Computed values

crystal  space group  case  method  remark  result
α-Al2O3  R-3c  Ca on Al's site next to interstitial Cu, charge -1, spin 1/2, about C3 symmetry  DD-PBE0 on HSE06 geometries  this charge is never the stable one  summed spin population Σρ(Al) 0.34 electrons; summed spin population Σρ(Ca) 0.00 electrons; summed spin population Σρ(Cu) 0.23 electrons; summed spin population Σρ(O) 0.44 electrons
w-AlN  -  germanium-for-aluminum substitution paired with a nitrogen self-interstitial, spin-1/2 center with charge +1, near-Cs symmetry  HSE06  -  summed spin population Σρ(Al) 0.06 electrons; summed spin population Σρ(Ge) -0.01 electrons; summed spin population Σρ(N) 0.94 electrons